## Lu₂HgF₈ [Cm, No. 8]
DFT-HSE06 results
calculated min. direct gap: 5.57 eV

## TaMnB₄ [P6/mmm, No. 191]
DFT-r2SCAN results
atomic volume: 8.6 Å³ per atom

## barium monoferrite (BaFe2S4) [I4/m]
r²SCAN+rVV10 results
largest atom-resolved magnetic moment: 3.12 μB
spontaneous magnetization: 0.00 T

## Sc₃SnN [Pm3̄m, No. 221]
DFT-r2SCAN results
total magnetic moment per atom: 0.00 μB per atom

## RbSr₂Tl [Fm3̄m, No. 225]
DFT-r2SCAN results
crystal density: 4.81 g/cm³
decomposition energy (negative if stable): 180 meV/atom
cohesive energy per atom: 1.73 eV per atom

## Zr₃Al [Pm3̄n, No. 223]
DFT-PBE results
formation energy: -0.25 eV per atom

## MgMnO₃ [R3̄, No. 148]
DFT-HSE06 results
atomic volume: 9.6 Å³ per atom

## Zn₂AlCr₃Se₈ [R3̄m, No. 166]
DFT-r2SCAN results
largest atom-resolved magnetic moment: 2.91 μB
spontaneous magnetization: 0.00 T
min(E_non-FM) − E_FM: -7 meV per magnetic atom

## NaCaV₂Se₄ [P2/m, No. 10], element: Na
r²SCAN+rVV10 results
mean binding energy of sodium in the compound: 1.97 eV per atom
average voltage for full Na extraction: 1.97 V
volume expansion on Na insertion, relative to the empty host: 6.8 %
energy above competing phases after complete Na removal: 76 meV/atom
mean sodium binding energy: 1.97 eV

## fcc cobalt, spin-restricted
DFT-r2SCAN results
calculated band gap: 0.00 eV
measured: Co (A1, Fm-3m): band gap = 0 eV (metallic, no gap)

## K2NaLaAs2 [Ibam]
DFT-r2SCAN results
crystal density: 3.11 g/cm³
decomposition energy (negative if stable): 68 meV/atom
cohesive energy per atom: 2.96 eV per atom

## Co₃Ga [Pm3̄m, No. 221]
DFT-r2SCAN results
formation energy: 0.01 eV per atom

## CsVF4 [Pmmn]
r²SCAN+U results
remark: the magnetic order is undecided
total magnetic moment per atom: 0.00 μB per atom

## CaO·H2O [Pmmn]
DFT-PBE results
total magnetic moment per atom: 0.00 μB per atom

## SrCa2P2 [P-3m1]
LAK results
total magnetic moment per atom: 0.00 μB per atom

## Mn₃Fe₂Se₆ [C2, No. 5]
DFT-HSE06 results
calculated band gap: 1.33 eV